DFT results

At the DFT-r2SCAN level, a neutral sulfur-site vacancy (V_S) in shandite Pb2Ni3S2 (calculated in a cell of 28 atoms) shows a calculated highest occupied to lowest unoccupied eigenvalue gap of 0.000 eV.
According to PBE0, a neutral hydrogen interstitial defect (H_i) in RhSrO6At (P312) (calculated in a cell of 27 atoms) has a calculated highest occupied to lowest unoccupied eigenvalue gap of 1.962 eV, a total spin moment ms of the cell of 1 Bohr magnetons and a maximum site-projected spin moment of 0.357 Bohr magnetons.
According to DFT (LDA), iridium replacing silicon (Ir_Si) in Si2CN4 (Aea2) (sublattice concentration 1/8) has a calculated highest occupied to lowest unoccupied eigenvalue gap of 0.223 eV.
At the DFT-HSE06 level, silicon replacing arsenic (Si_As) in KRb2As (P6_3/mmc) (sublattice concentration 1/8) shows a calculated highest occupied to lowest unoccupied eigenvalue gap of 0.000 eV.